Computed values

At the DFT-r2SCAN level, Ga₃La₂Pt₄Zn (P4̄m2) shows a unit-cell edge length a of 4.277 Å and a lattice constant c of 10.62 Å.

According to DFT-r2SCAN, yttrium incorporated on the antimony sublattice (Y_{Sb}) (6-fold site) in Sb₄Te₃ (R3̄m) (1 out of 16) has an energy of substitution of -3.7 eV.

According to OFR2, a neutral vacancy on the antimony sublattice (V_{Sb}) in La₂Sb₂Y (P4/mbm) (cell size N_atoms = 30) has a near-Fermi-level density of states (DOS, window half-width ≈ 0.4 eV) of 1.018 states/eV per atom.

At the DFT-r2SCAN level, cobalt incorporated on the platinum sublattice (Co_{Pt}) in CaIn₅Pt (P4/mmm) (1 out of 4) shows a unit-cell edge length a of 4.670 Å, a lattice constant c of 7.509 Å, a ⟨d⟩ from the doped site to its 8 NNs of 2.701 Å and a volume change per atom of -1.468 %.

According to DFT-r2SCAN, Na2ZnCuF6 (Amm2) has a magnetic moment per atom of 0.1 Bohr magnetons per atom.

At the WC level, a (10-10) film of Hf3RhCo2Al3 (about 12 Å thick (on the ordered crystal's own axes)) shows a computed E_gap of 0.0 eV.

At the DFT-HSE06 level, B₂CaPd₈Y (P3̄1m) shows a near-Fermi-level density of states (DOS, window half-width ≈ 0.4 eV) of 0.227 states/eV per atom.

According to r2SCAN+D3(BJ)+SOC, Sb substituting for Mo in α-MoB2 (P6/mmm) (1 in 18) has an energy of substitution of 6.3 eV.

At the vdW-DF3-opt1 level, the (112̄0) face of AlOZr₆ (R3̄) (slab thickness = 12.5 Å) (remark: doubtful: it includes the strain energy of another functional's geometry) shows a surface energy of 2.1 J/m².

According to HISS, the (112̄0) face of FrO₂Y (P6₃/mmc) (slab thickness = 7.1 Å) has an ionization potential (IP) of 4.2 eV.

At the DFT-HSE06 level, a neutral vacancy on the palladium sublattice (V_{Pd}) in Bi₂Pd₃S₂ (I2₁3) (28-atom cell, chemical potentials of the pure elements) (remark: doubtful: it includes the strain energy of another functional's geometry) shows a defect formation enthalpy ΔH_f of 1.6 eV.

At the DFT-PBEsol level, I₆LiNaRe (P312) (remark: not the ground state; doubtful) shows a harmonic average of the effective mass of holes over crystal directions of 1.225 mₑ.

At the DFT-HSE06 level, the (110) face of BeCl₃Cs (C2/m) (slab thickness = 14.0 Å) shows a computed E_gap of 6.5 eV.

At the DFT-PBEsol level, Ga substituting for Mg (site 2 of 2) in Mg3HgS4 (Pmn21) (1 in 12) shows an energy of substitution of 2.4 eV.

According to r2SCAN+rVV10, a neutral Se vacancy (site 2 of 2) in Sr5SSe4 (I4/mmm) (30-atom cell, from the pure elements) (remark: doubtful: it includes the strain energy of another functional's geometry) has a defect formation enthalpy ΔH_f of 5.3 eV.

According to DFT-r2SCAN, the (11-20) surface of Sr2PdCuAs2 (P-6m2) (4.2 Å film) has a surface energy of 1.0 J/m².